Simulation summary

## Au2HfZn3 (#191)
r2SCAN meta-GGA results
mean atoms-in-molecules (AIM) charge on Hf: 1.70 e
mean atoms-in-molecules (AIM) charge on Au: -1.06 e
mean atoms-in-molecules (AIM) charge on Zn: 0.14 e

## Rh2Se (#63)
r²SCAN+rVV10 results
mean atoms-in-molecules (AIM) charge on Rh: 0.05 e
mean atoms-in-molecules (AIM) charge on Se: -0.09 e

## Au2F8Pd (#14)
r2SCAN meta-GGA results
mean atoms-in-molecules (AIM) charge on Pd: 1.41 e
mean atoms-in-molecules (AIM) charge on Au: 1.57 e
mean atoms-in-molecules (AIM) charge on F: -0.57 e

## La3PtCu (P-1)
r2SCAN meta-GGA results
mean atoms-in-molecules (AIM) charge on La: 1.06 e
mean atoms-in-molecules (AIM) charge on Pt: -1.86 e
mean atoms-in-molecules (AIM) charge on Cu: -1.32 e

## ordered SrGe0.75Si0.25 (#25)
r2SCAN meta-GGA results
mean atoms-in-molecules (AIM) charge on Sr: 1.30 e
mean atoms-in-molecules (AIM) charge on Ge: -1.32 e
mean atoms-in-molecules (AIM) charge on Si: -1.25 e

## Co13Ni16 (#217)
r2SCAN meta-GGA results
mean atoms-in-molecules (AIM) charge on Co: 0.08 e
mean atoms-in-molecules (AIM) charge on Ni: -0.07 e

## GaLa3Ni (#12)
r2SCAN meta-GGA results
mean atoms-in-molecules (AIM) charge on La: 0.93 e
mean atoms-in-molecules (AIM) charge on Ni: -1.43 e
mean atoms-in-molecules (AIM) charge on Ga: -1.35 e

## GaInIr (#189)
r2SCAN meta-GGA results
mean atoms-in-molecules (AIM) charge on Ir: -1.30 e
mean atoms-in-molecules (AIM) charge on In: 0.76 e
mean atoms-in-molecules (AIM) charge on Ga: 0.54 e

## Al6HfSc2 (#191)
r2SCAN meta-GGA results
mean atoms-in-molecules (AIM) charge on Sc: 1.33 e
mean atoms-in-molecules (AIM) charge on Hf: 1.01 e
mean atoms-in-molecules (AIM) charge on Al: -0.61 e

## Ti2Co21B6 (Fm-3m)
r2SCAN meta-GGA results
mean atoms-in-molecules (AIM) charge on Ti: 1.47 e
mean atoms-in-molecules (AIM) charge on Co: 0.00 e
mean atoms-in-molecules (AIM) charge on B: -0.49 e

## Ac2CFe2Ge2 (#12)
r2SCAN meta-GGA results
mean atoms-in-molecules (AIM) charge on Ac: 1.70 e
mean atoms-in-molecules (AIM) charge on Fe: 0.19 e
mean atoms-in-molecules (AIM) charge on Ge: -1.12 e
mean atoms-in-molecules (AIM) charge on C: -1.54 e

## Ni2Au2In (Imma)
r2SCAN meta-GGA results
mean atoms-in-molecules (AIM) charge on Ni: 0.08 e
mean atoms-in-molecules (AIM) charge on Au: -0.44 e
mean atoms-in-molecules (AIM) charge on In: 0.72 e

## Ag2CuSiTe4 (I-4)
r²SCAN+rVV10 results
mean atoms-in-molecules (AIM) charge on Ag: 0.13 e
mean atoms-in-molecules (AIM) charge on Cu: 0.22 e
mean atoms-in-molecules (AIM) charge on Si: 0.81 e
mean atoms-in-molecules (AIM) charge on Te: -0.32 e

## Al7Au12La2 (#174)
r2SCAN meta-GGA results
mean atoms-in-molecules (AIM) charge on La: 1.70 e
mean atoms-in-molecules (AIM) charge on Au: -1.35 e
mean atoms-in-molecules (AIM) charge on Al: 1.83 e

## Ba5Dy8O21Zn4 (#87)
r2SCAN meta-GGA results
mean atoms-in-molecules (AIM) charge on Ba: 1.53 e
mean atoms-in-molecules (AIM) charge on Dy: 2.14 e
mean atoms-in-molecules (AIM) charge on Zn: 1.23 e
mean atoms-in-molecules (AIM) charge on O: -1.41 e

## CrO9V3 (#15)
r²SCAN+U results
mean atoms-in-molecules (AIM) charge on Cr: 2.00 e
mean atoms-in-molecules (AIM) charge on V: 2.33 e
mean atoms-in-molecules (AIM) charge on O: -1.00 e

## Bi2NSr4 (#65)
r²SCAN+rVV10 results
mean atoms-in-molecules (AIM) charge on Sr: 1.34 e
mean atoms-in-molecules (AIM) charge on Bi: -1.71 e
mean atoms-in-molecules (AIM) charge on N: -1.95 e

## BiGa2OF7 (Imm2)
r2SCAN meta-GGA results
mean atoms-in-molecules (AIM) charge on Bi: 2.26 e
mean atoms-in-molecules (AIM) charge on Ga: 2.16 e
mean atoms-in-molecules (AIM) charge on O: -1.27 e
mean atoms-in-molecules (AIM) charge on F: -0.76 e

## ZrTiZn4 (Pmmm)
r2SCAN meta-GGA results
mean atoms-in-molecules (AIM) charge on Zr: 1.28 e
mean atoms-in-molecules (AIM) charge on Ti: 1.22 e
mean atoms-in-molecules (AIM) charge on Zn: -0.63 e

## GaKRb2Sb2 (#72)
r²SCAN+rVV10 results
mean atoms-in-molecules (AIM) charge on Rb: 0.74 e
mean atoms-in-molecules (AIM) charge on K: 0.71 e
mean atoms-in-molecules (AIM) charge on Ga: 0.28 e
mean atoms-in-molecules (AIM) charge on Sb: -1.23 e

## AgBr5GaLi (#15)
r²SCAN+rVV10 results
mean atoms-in-molecules (AIM) charge on Li: 0.91 e
mean atoms-in-molecules (AIM) charge on Ag: 0.53 e
mean atoms-in-molecules (AIM) charge on Ga: 1.40 e
mean atoms-in-molecules (AIM) charge on Br: -0.57 e

## As3Be3Ho (#148)
r2SCAN meta-GGA results
mean atoms-in-molecules (AIM) charge on Ho: 1.74 e
mean atoms-in-molecules (AIM) charge on Be: 1.57 e
mean atoms-in-molecules (AIM) charge on As: -2.16 e

## AgKSe3Ti (#11)
r²SCAN+rVV10 results
mean atoms-in-molecules (AIM) charge on K: 0.81 e
mean atoms-in-molecules (AIM) charge on Ag: 0.17 e
mean atoms-in-molecules (AIM) charge on Ti: 1.73 e
mean atoms-in-molecules (AIM) charge on Se: -0.91 e

## Ga4Ir2PdSr (#166)
r2SCAN meta-GGA results
mean atoms-in-molecules (AIM) charge on Sr: 1.37 e
mean atoms-in-molecules (AIM) charge on Ir: -1.26 e
mean atoms-in-molecules (AIM) charge on Pd: -0.39 e
mean atoms-in-molecules (AIM) charge on Ga: 0.39 e

## RbEu3F10 (Fm-3m)
r2SCAN meta-GGA results
mean atoms-in-molecules (AIM) charge on Rb: 0.92 e
mean atoms-in-molecules (AIM) charge on Eu: 2.33 e
mean atoms-in-molecules (AIM) charge on F: -0.79 e

## OSeZn2 (#122)
r2SCAN meta-GGA results
mean atoms-in-molecules (AIM) charge on Zn: 1.06 e
mean atoms-in-molecules (AIM) charge on O: -1.26 e
mean atoms-in-molecules (AIM) charge on Se: -0.86 e

## cubic O3PbV (#221)
r²SCAN+U results
mean atoms-in-molecules (AIM) charge on Pb: 1.48 e
mean atoms-in-molecules (AIM) charge on V: 2.19 e
mean atoms-in-molecules (AIM) charge on O: -1.22 e

## VW3Cr2 (P4/mmm)
r2SCAN meta-GGA results
mean atoms-in-molecules (AIM) charge on V: 0.77 e
mean atoms-in-molecules (AIM) charge on W: -0.41 e
mean atoms-in-molecules (AIM) charge on Cr: 0.24 e

## CrSb2Zr5 (#140)
r2SCAN meta-GGA results
mean atoms-in-molecules (AIM) charge on Zr: 0.96 e
mean atoms-in-molecules (AIM) charge on Cr: -1.36 e
mean atoms-in-molecules (AIM) charge on Sb: -1.72 e

## In3Te (#44)
r²SCAN+rVV10 results
mean atoms-in-molecules (AIM) charge on In: 0.24 e
mean atoms-in-molecules (AIM) charge on Te: -0.73 e

## As2Er2Ni (#194)
r2SCAN meta-GGA results
mean atoms-in-molecules (AIM) charge on Er: 1.71 e
mean atoms-in-molecules (AIM) charge on Ni: -0.45 e
mean atoms-in-molecules (AIM) charge on As: -1.49 e

## V6NiRu (Pm-3)
r2SCAN meta-GGA results
mean atoms-in-molecules (AIM) charge on V: 0.59 e
mean atoms-in-molecules (AIM) charge on Ni: -1.47 e
mean atoms-in-molecules (AIM) charge on Ru: -2.08 e